DFT results

[SCAN+rVV10] calcium silver fluoride (CaAgF4) (space group I4/mcm, no. 140) (remark: doubtful: it includes the strain energy of another functional's geometry): formation energy per atom = -2.79 eV per atom
[HSE06 hybrid DFT] Mg3Ir2RhSn3 intermetallic (space group P-62m, no. 189): formation energy per atom = -0.49 eV per atom
[SevenNet-l3i5 (machine-learned potential)] MgAg2SnTe4 (space group P-42m): formation energy per atom = -0.34 eV per atom
[r2SCAN meta-GGA] barium strontium gold antimonide (BaSrAuSb) (space group F-43m, no. 216): formation energy per atom = -1.08 eV per atom
[vdW-DF] ZnIn2GeO6 (space group R-3, no. 148) (remark: doubtful: it includes the strain energy of another functional's geometry): formation energy per atom = -1.45 eV per atom
[HSE06 hybrid DFT] indium telluride (In2Te) (space group Cmcm, no. 63): formation energy per atom = -0.22 eV per atom [lab value: In2Te (phase not stated): formation enthalpy = -0.275 eV/atom (298 K)]
[MACE-MPA-0 (machine-learned potential)] Tl4SbAsBi2 (space group I-4): formation energy per atom = 0.17 eV per atom
[r2SCAN+SOC] ordered Sn0.5Ge0.4Si0.1 (space group I-4, no. 82): formation energy per atom = 0.05 eV per atom
[DFT (PBEsol)] HfZr2Ru3Fe3Si3 (space group Imm2, no. 44): formation energy per atom = -0.64 eV per atom
[PET-OMAD-S (machine-learned potential)] Al2Ga2P2NSb (space group Pmm2, no. 25): formation energy per atom = -0.35 eV per atom
[r2SCAN meta-GGA] Cs2Rb2AuIBr2 (space group Cmmm, no. 65): formation energy per atom = -1.57 eV per atom
[r2SCAN meta-GGA] nickel palladium silicide (Ni2PdSi2) (space group P4/mbm, no. 127): formation energy per atom = -0.51 eV per atom